Computed values

1. CdBr2 (cadmium(II) bromide), substitutional Ga on the Cd site (Ga(Cd)) in a sheet, 1 out of 12: r²SCAN lattice parameter along the a axis 4.006 Å, thickness between the outermost atoms 3.127 Å, average distance from the dopant site to its 6 nearest neighbors 2.774 Å, per-atom area change ΔA/A_0 -0.274 %